Calculated properties

[PBEsol] CGeSiSn (space group No. 31), uniaxial strain ∥ [100]: -3%: unit-cell parameter a = 3.006 Å, lattice parameter b = 8.563 Å, c lattice constant = 5.114 Å, ρ_calc = 5.838 g/cm^3, nearest-neighbor distance averaged over all atoms = 2.137 Å, smallest first-neighbour distance of silicon = 1.856 Å
[PET-OMat-S (machine-learned potential)] Os3NiSb3As5 (space group Pm): frequency of the lowest Γ-point optical mode (negative values denote imaginary frequencies) = 54.42 1/cm
[PBEsol] Mo2SnTe8W (space group No. 6), at a pressure of 4 GPa: average DOS within approximately ±0.4 eV of the Fermi level = 0.487 states/eV per atom
[PBEsol] Bi4CdGa4Ni (space group No. 21), at a pressure of 1.5 GPa: unit-cell parameter a = 6.454 Å, lattice parameter b = 11.55 Å, c lattice constant = 6.257 Å, ρ_calc = 9.159 g/cm^3, nearest-neighbor distance averaged over all atoms = 2.690 Å, smallest first-neighbour distance of nickel = 2.607 Å
[PBE+D3] rutile O2Sn (space group No. 136): calculated VBM–CBM gap = 0.9 eV [measured: band gap = 3.6 eV (tetragonal)]
[SevenNet-0 (machine-learned potential)] Al3GaN4 (space group No. 8), Cm site ordering, fraction of unlike pairs = 46%: mean atomic volume = 11 Å³ per atom
[PBEsol] wurtzite CSi, +2% (11-20) biaxial strain: frequency of the lowest Γ-point optical mode (negative values denote imaginary frequencies) = 251.5 1/cm
[GW (G₀W₀@PBEsol)] HfSi2O6 (space group C2): calculated lowest direct bandgap = 7.670 eV